Calculated properties

DD-r2SCAN run on 4H-CSi (P6₃mc), C-site B neighboring a missing C atom, on the quasi-cubic site of C and the quasi-cubic site of C, net spin 0 μB at charge +1 and 1 μB at charge 0 finished: ΔQ (+1/0) = 1.75 amu^½ Å, largest single-atom relaxation between charge states +1 and 0 = 0.16 Å
DD-r2SCAN run on hafnon (HfO₄Si), Hf-site Sb, net spin 1 μB at charge 0 and 0 μB at charge -1 (remark: one charge is never the lowest (negative U)) finished: ΔQ (0/-1) = 1.81 amu^½ Å, largest single-atom relaxation between charge states 0 and -1 = 0.11 Å
DD-r2SCAN run on rhombohedral AlLaO₃, Al-site Cr, net spin 1 μB at charge +2 and 2 μB at charge +1 finished: ΔQ (+2/+1) = 1.51 amu^½ Å, largest single-atom relaxation between charge states +2 and +1 = 0.09 Å
HISS run on sinoite (N₂OSi₂), Si-site Fe, net spin 5 μB at charge -1 and 4 μB at charge -2 finished: ΔQ (-1/-2) = 1.46 amu^½ Å, largest single-atom relaxation between charge states -1 and -2 = 0.19 Å
DFT-r2SCAN run on bixbyite In₂O₃ (Ia3̄), In-site Ag, on the In site with 6 O neighbours at a mean 2.19 Å, net spin 0 μB at charge 0 and 1 μB at charge -1 finished: ΔQ (0/-1) = 1.87 amu^½ Å, largest single-atom relaxation between charge states 0 and -1 = 0.19 Å
DD-r2SCAN run on wurtzite AlN (P63mc), Re on Al's site, net spin 1 μB at charge +1 and 0 μB at charge 0 finished: ΔQ (+1/0) = 1.95 amu^½ Å, largest single-atom relaxation between charge states +1 and 0 = 0.13 Å
DD-r2SCAN run on alpha-quartz O₂Si (P3₂21), Si-site Al neighboring interstitial F, net spin 1 μB at charge +1 and 0 μB at charge 0 (remark: the same atoms are lower as another defect) finished: ΔQ (+1/0) = 2.20 amu^½ Å, largest single-atom relaxation between charge states +1 and 0 = 0.17 Å
HISS run on beta-N₄Si₃ (P6₃/m), Si-site C neighboring Si-site C, net spin 1 μB at charge -1 and 0 μB at charge -2, in a metastable form at charge -2 (remark: one charge is never the lowest (negative U)) finished: ΔQ (-1/-2) = 1.45 amu^½ Å, largest single-atom relaxation between charge states -1 and -2 = 0.25 Å
HISS run on C (Fd-3m), Ag on C's site, net spin 2 μB at charge +1 and 3 μB at charge 0 (remark: the spin is unsure) finished: ΔQ (+1/0) = 1.09 amu^½ Å, largest single-atom relaxation between charge states +1 and 0 = 0.09 Å
DFT-HSE06 run on monoclinic HfO2 (P21/c), vacancy of O next to a vacancy of O, on the O site with 4 Hf neighbours at a mean 2.20 Å and the O site with 4 Hf neighbours at a mean 2.20 Å, net spin 1 μB at charge -1 and 0 μB at charge -2 (remark: the spin is unsure) finished: ΔQ (-1/-2) = 1.95 amu^½ Å, largest single-atom relaxation between charge states -1 and -2 = 0.08 Å
DFT-HSE06 run on theta-Al2O3 (C2/m), Mg on Al's site, on the Al site with 6 O neighbours at a mean 1.93 Å, net spin 2 μB at charge +1 and 1 μB at charge 0 finished: ΔQ (+1/0) = 1.58 amu^½ Å, largest single-atom relaxation between charge states +1 and 0 = 0.17 Å
DD-r2SCAN run on MgO, Mg-site B, net spin 0 μB at charge +1 and 1 μB at charge 0 finished: ΔQ (+1/0) = 1.53 amu^½ Å, largest single-atom relaxation between charge states +1 and 0 = 0.22 Å
HISS run on Si, substitutional Ge neighboring substitutional Zn, net spin 2 μB at charge 0 and 1 μB at charge -1 (remark: the spin is unsure) finished: ΔQ (0/-1) = 1.44 amu^½ Å, largest single-atom relaxation between charge states 0 and -1 = 0.10 Å
DFT-r2SCAN run on A-La₂O₃, La-site Ge, net spin 1 μB at charge -2 and 0 μB at charge -3 (remark: one charge is never the lowest (negative U); it has rearranged away from the named sites) finished: ΔQ (-2/-3) = 3.64 amu^½ Å, largest single-atom relaxation between charge states -2 and -3 = 0.21 Å
HISS run on CdTe, Cd-site Cr, net spin 4 μB at charge 0 and 5 μB at charge -1 finished: ΔQ (0/-1) = 4.09 amu^½ Å, largest single-atom relaxation between charge states 0 and -1 = 0.11 Å
DFT-HSE06 run on cubic O₃Y₂ (Ia3̄), Y-site Bi, on the Y site with 6 O neighbours at a mean 2.28 Å, net spin 1 μB at charge +1 and 0 μB at charge 0 (remark: one charge is never the lowest (negative U)) finished: ΔQ (+1/0) = 1.50 amu^½ Å, largest single-atom relaxation between charge states +1 and 0 = 0.12 Å
DD-r2SCAN run on GaN, interstitial Fe, net spin 5 μB at charge +3 and 4 μB at charge +2 finished: ΔQ (+3/+2) = 1.80 amu^½ Å, largest single-atom relaxation between charge states +3 and +2 = 0.16 Å
DFT-HSE06 run on rutile SnO2 (P42/mnm), Ru on Sn's site, net spin 3 μB at charge +1 and 2 μB at charge 0 finished: ΔQ (+1/0) = 1.44 amu^½ Å, largest single-atom relaxation between charge states +1 and 0 = 0.07 Å
DFT-HSE06 run on interstitial O at the interfaces of SiO₂ on both polar surfaces of GaN, 0.2 Å into the GaN from interface 1, the Ga face, (0001), of GaN against SiO2, bonded to 4 Ga at charge +2, bonded to 3 Ga at charge -2 (remark: one site in one model; not converged with the cell's size; its depth differs with its charge; this method missed its lab check; includes rebonding) finished: ΔQ (0/-1) = 17.9 amu^½ Å
DFT-r2SCAN run on beta-Ga2O3 (C2/m), As on Ga's site, on the Ga site with 6 O neighbours at a mean 2.00 Å, net spin 1 μB at charge +1 and 0 μB at charge 0, in a metastable form at charge +1 (remark: one charge is never the lowest (negative U)) finished: ΔQ (+1/0) = 2.20 amu^½ Å, largest single-atom relaxation between charge states +1 and 0 = 0.18 Å
HSE06+D3(BJ) run on H interstitial near the amorphous HfO₂/monolayer WS₂ interface, 6.0 Å into the amorphous HfO2 from interface 1, bonded to 1 O at charge +1, bonded to 2 Hf at charge -1 (remark: one site in one model; one charge is only metastable; not converged with the cell's size; its depth differs with its charge; this method missed its lab check; includes rebonding) finished: ΔQ (+1/-1) = 11.6 amu^½ Å
DD-r2SCAN run on wurtzite ZnO (P63mc), In on Zn's site next to interstitial H, net spin 1 μB at charge +1 and 0 μB at charge 0, in a metastable form at charge +1 (remark: one charge is never the lowest (negative U); the pair isn't bound at some charges) finished: ΔQ (+1/0) = 2.74 amu^½ Å, largest single-atom relaxation between charge states +1 and 0 = 0.29 Å
DFT-HSE06 run on interstitial H near the interface of SiO2 on Ge(001), 5.6 Å into the amorphous SiO2 from interface 2, bonded to 1 O at charge +1, bonded to 1 Si at charge -1 (remark: one site in one model; one charge is only metastable; its depth differs with its charge; this method missed its lab check; includes rebonding) finished: ΔQ (+1/0) = 4.8 amu^½ Å
DD-r2SCAN run on 2H-Se₂W, missing W atom, net spin 2 μB at charge -2 and 1 μB at charge -3 (remark: the spin is unsure; an unsure charge correction) finished: ΔQ (-2/-3) = 2.02 amu^½ Å, largest single-atom relaxation between charge states -2 and -3 = 0.07 Å